{"compound": "In2O3 in the amorphous phase", "system": "O atom (bonded to 4 In; 3.70 Å from the defect) at an O vacancy (charge 0; the missing O was bonded to 4 In; nearest metals In at 2.0 Å, In at 2.0 Å, In at 2.4 Å, In at 2.7 Å and In at 4.0 Å)", "method": "DFT (r2SCAN)", "remark": "such values missed their lab check; a learned potential made the glass; it may ionize in a larger cell", "electric quadrupole coupling constant C_Q of the O-17 nucleus [MHz]": -1.85, "electric-field-gradient (EFG) asymmetry η": 0.33}
{"compound": "low-density amorphous InGaZnO4 (4.75 g/cm³)", "system": "O atom (bonded to 2 Ga and 1 Zn; 2.91 Å from the defect) at an O vacancy (charge 0; the missing O was bonded to 2 In and 1 Ga; nearest metals Ga at 1.4 Å, In at 1.7 Å, In at 2.3 Å, Ga at 3.3 Å and Zn at 3.8 Å)", "method": "DFT (r2SCAN)", "remark": "such values missed their lab check; a learned potential made the glass", "electric quadrupole coupling constant C_Q of the O-17 nucleus [MHz]": -4.53, "electric-field-gradient (EFG) asymmetry η": 0.88}
{"compound": "non-crystalline In–Ga–Zn oxide with [In]:[Ga]:[Zn] = 1:2:1", "system": "O atom (bonded to 1 In and 2 Ga; 3.36 Å from the defect) at an O vacancy (charge 0; the missing O was bonded to 3 Ga; nearest metals Ga at 1.5 Å, Ga at 1.7 Å, Ga at 2.6 Å, Ga at 3.4 Å and Zn at 3.4 Å)", "method": "LAK on r2SCAN geometries", "remark": "such values missed their lab check; a learned potential made the glass", "electric quadrupole coupling constant C_Q of the O-17 nucleus [MHz]": 4.31}
{"compound": "non-crystalline In–Ga–Zn oxide with [In]:[Ga]:[Zn] = 4:2:3", "system": "O atom (bonded to 3 In at 2.09 to 2.15 Å) (the higher in coupling of 2 such), pristine, quenched model 3", "method": "LAK on r2SCAN geometries", "remark": "such values missed their lab check; a learned potential made the glass", "electric quadrupole coupling constant C_Q of the O-17 nucleus [MHz]": 5.02}
{"compound": "amorphous In-Ga-Zn oxide (In:Ga:Zn = 3:1:2)", "system": "O atom (bonded to 3 In and 1 Ga; 3.26 Å from the defect) at interstitial H (charge -1; as a hydroxyl; nearest metals In at 2.6 Å, In at 2.7 Å, In at 3.0 Å, In at 3.0 Å and In at 3.1 Å)", "method": "HSE06 on r2SCAN geometries", "remark": "such values missed their lab check; a learned potential made the glass; the structure isn't a minimum in HSE06; it may ionize in a larger cell; metals trap two of the electrons, and in HSE06 such forms are almost never as stable as charge +1; includes a lasting rearrangement of the glass", "electric quadrupole coupling constant C_Q of the O-17 nucleus [MHz]": 3.48}
{"compound": "Ga-Zn-O in the amorphous phase (Ga:Zn at. ratio 2:1)", "system": "O atom (of a hydroxyl; neighbours Ga at 1.95 Å (which has 5 O), Zn at 2.10 Å (4 O), Zn at 2.10 Å (5 O); H at 1.000 Å; 1.0 Å from the defect) at interstitial H (charge +1; as a hydroxyl; nearest metals Ga at 2.4 Å, Zn at 2.5 Å, Zn at 2.5 Å, Ga at 2.7 Å and Ga at 2.8 Å)", "method": "HSE06 on r2SCAN geometries", "remark": "such values missed their lab check; a learned potential made the glass", "electric quadrupole coupling constant C_Q of the O-17 nucleus [MHz]": -4.25, "electric-field-gradient (EFG) asymmetry η": 0.68}
{"compound": "In-Zn-O in the amorphous phase (In:Zn at. ratio 1:3)", "system": "O atom (bonded to 4 Zn; 2.89 Å from the defect) at an O vacancy holding one H (charge +1; as H on metal; the missing O was bonded to 1 In and 3 Zn; nearest metals In at 1.9 Å, Zn at 2.0 Å, Zn at 2.0 Å, Zn at 2.3 Å and Zn at 3.4 Å)", "method": "LAK on r2SCAN geometries", "remark": "such values missed their lab check; a learned potential made the glass; includes a lasting rearrangement of the glass", "electric quadrupole coupling constant C_Q of the O-17 nucleus [MHz]": 2.32}
{"compound": "amorphous In-Ga-Zn oxide (In:Ga:Zn = 2:1:2)", "system": "O atom (bonded to 3 In and 1 Ga; 3.43 Å from the defect) at an O vacancy (charge +2; the missing O was bonded to 1 In and 2 Ga; nearest metals Ga at 2.6 Å, In at 2.7 Å, Ga at 2.8 Å, Zn at 3.3 Å and Ga at 3.3 Å)", "method": "DFT (r2SCAN)", "remark": "such values missed their lab check; a learned potential made the glass", "electric quadrupole coupling constant C_Q of the O-17 nucleus [MHz]": -4.24, "electric-field-gradient (EFG) asymmetry η": 0.21}